Simulation summary

Compound; System; Theory; Effective coordination number of Lu; Mean interatomic distance from Lu to its bonded neighbors [Å]; Effective coordination number of Zr; Mean interatomic distance from Zr to its bonded neighbors [Å]; Effective coordination number of O; Mean interatomic distance from O to its bonded neighbors [Å]
Pca2₁ ZrO₂ with 6.25% Lu on cation sites, compensated by vacancies on 1.56% of O sites; coherent with the (111) plane of the polar phase at 0% biaxial strain, in its own most stable orientation, one SQS supercell (Zr₃₀Lu₂O₆₃); r²SCAN+rVV10; 6.3; 2.219; 6.7; 2.144; 3.4; 2.146